Calculated properties

Crystal; Case; Method; Remark; Result
α-cristobalite SiO2(101) with 4.9 single silanols per nm²; "tricarbonyl(trimethylenemethane)ruthenium adsorbed on a full inhibitor layer of (dimethylamino)trimethylsilane (bound by SiMe3(NMe2) + H* → SiC3H9* + C2H7N; 2.5 per nm²), 1.63 nm² cell, gas at 10 Pa"; transition-state theory on rev-vdW-DF2//r²SCAN+rVV10; "not checked against measurements; with estimated vibrations"; log10(θ) at adsorption-desorption equilibrium for the intact molecule, 250 °C, reactions ignored -10.6
a-HfO2 slab with 6.7 surface OH per nm²; reaction O-H* + Hf(OiPr)4 → O-Hf(OiPr)3* + iPrOH (Hf(OiPr)4 = tetraisopropoxohafnium), lateral cell area 2.39 nm², under 10 Pa of gas; transition-state theory on HSE06-D3(BJ)//r²SCAN+rVV10; "r2SCAN+rVV10 missed its lab check on sticking probabilities; one patch of a glass that a learned potential made"; "Arrhenius activation energy of the reaction from the adsorbed state at 250 °C 0.75 eV; log10 of the rate constant from the adsorbed state in s⁻¹ at 250 °C 5.5; log10(k_−1/s⁻¹) for the reverse step at 250 °C 12.8; log10 of the reaction probability at 250 °C 0.0"
bare Cu(111); "reaction [C4H9S]* + Co(CO)3(NO) → [C4H9S]Co(CO)2(NO)* + CO at a full inhibitor layer of butanethiol (bound by BuSH → C4H9S* + ½ H2; 6.1 per nm²), 1.48 nm² cell, gas at 10 Pa"; transition-state theory on optB88-vdW//r²SCAN+rVV10; "not checked against measurements; from a constrained structure, not a true saddle; with estimated vibrations"; log10 of the rate constant from the adsorbed state in s⁻¹ at 250 °C -24.5
clean (110) surface of tungsten; "reaction TaCl5 → TaCl4* + Cl* at a full inhibitor layer of butanethiol (bound by BuSH → C4H9S* + ½ H2; 6.1 per nm²), 1.48 nm² surface unit cell"; rev-vdW-DF2//r²SCAN+rVV10; "not checked against measurements; a higher saddle may lie on the way; an unconfirmed saddle; the inhibitors move aside, over an unknown barrier"; "E_TS − E(separated reactants) 2.42 eV; barrier height measured from the adsorbed state 3.02 eV"
W native oxide, modeled as a-WO3 with 4.1 OH/nm²; "reaction O-H* + MoCl5 → O-MoCl4* + HCl at a full inhibitor layer of trimethoxy(propyl)silane (bound by Si(nPr)(OMe)3 + H* → SiC5H13O2* + CH4O; 2.0 per nm²), 1.46 nm² surface unit cell"; rev-vdW-DF2//r²SCAN+rVV10; "not checked against measurements; a surface atom is drawn up, over an unknown barrier; one patch of a glass that a learned potential made"; "ΔE, separated reactants → adsorbed products -0.31 eV; reaction energy including product desorption, relative to the separated reactants 0.38 eV"
bare Ru(0001); reaction Hf(MeCp)2Me2 → Hf(MeCp)2Me* + Me* (Hf(MeCp)2Me2 = dimethylbis(methylcyclopentadienyl)hafnium), 1.57 nm² cell; r²SCAN+rVV10; "not checked against measurements; other bonds change too"; energy of the adsorbed products relative to the separated reactants, with surface annealing -4.34 eV
TiN(100) (clean surface); "reaction ZnEt2 → ZnEt* + Et* (ZnEt2 = diethylzinc) at a full inhibitor layer of aniline (bound by aniline → C6H6N* + ½ H2; 4.5 per nm²), 1.78 nm² surface unit cell"; rev-vdW-DF2//r²SCAN+rVV10; not checked against measurements; "E_TS − E(separated reactants) 1.76 eV; barrier height measured from the adsorbed state 2.14 eV; shift of the transition-state energy by the inhibitor, inhibited less uninhibited surface, each at its best site 1.48 eV; ΔE, separated reactants → adsorbed products 1.70 eV"
clean (0001) surface of cobalt; "reaction [C2H3O2]* + CoCp2 → C5H5* + [C2H3O2]Co(C5H5)* (CoCp2 = bis(cyclopentadienyl)cobalt) at a full inhibitor layer of acetic acid (bound by AcOH → C2H3O2* + ½ H2; 6.8 per nm²), 1.47 nm² surface unit cell"; rev-vdW-DF2//r²SCAN+rVV10; "not checked against measurements; a structure isn't fully relaxed; from a constrained structure, not a true saddle; its electronic state is in doubt"; barrier height measured from the adsorbed state 4.05 eV